Within r2SCAN+rVV10, orthorhombic Tl2CrFCl3 (space group Immm) is found to have a maximum atom-resolved spin moment of 3.284 μ_B. Within GAM, tetragonal SrMnAs2 (space group I4/mmm) (at 1.5 GPa) is found to have a maximum atom-resolved spin moment of 3.594 μ_B.